First-principles data

r2SCAN meta-GGA run on MnCoAl2 (P4/mmm), (001) facet, Al-terminated, with Co beneath finished: work function = 3.47 eV
HSE06 hybrid DFT run on PbBiO(AsO4) (C2/m), (001) facet, O-terminated, with As beneath, from the bulk band edges finished: valence band maximum below the vacuum level = 8.59 eV
r2SCAN meta-GGA run on RbCON4H (P-1), (011) surface, ending in N over N and N finished: isotropic surface stress f (tensile positive) = -0.3 N/m
r2SCAN meta-GGA run on Ta5VC6 (C2/m), neutral carbon-site vacancy, site 8j at 0.25 0.33 0.75, C-rich finished: E_f (unrelaxed) = 0.78 eV, variation of the total magnetic moment = 0.4 μB
r2SCAN meta-GGA run on double perovskite Sr2CaReO6, (10-1) facet, O-terminated, with O and O beneath finished: perpendicular relaxation of the outermost oxygen atoms away from the slab's central plane = -0.33 Å
r2SCAN meta-GGA run on Sr2Mg0.25Ca0.75WO6 (I4/m), random alloy (remark: The cell didn't keep the structure that is given, since the atoms of one kind of site moved 0.35 Å together, so its values are those of a distorted form) finished: avg. interatomic distance for bonded Mg–O pairs = 2.13 Å, avg. interatomic distance for bonded Ca–O pairs = 2.27 Å
r2SCAN meta-GGA run on tetragonal CrB, (112) facet, B-terminated, with Cr beneath finished: work function = 5.06 eV; vs observed: CrB (Cmcm): work function 3.03 eV (298 K)
HSE06 hybrid DFT run on MgSn(BO3)2 (R-3), lithium replacing magnesium (remark: further charges may be stable) finished: (0/1−) level relative to the valence band maximum = 0.78 eV, (0/1−) level's depth below the conduction band minimum = 5.06 eV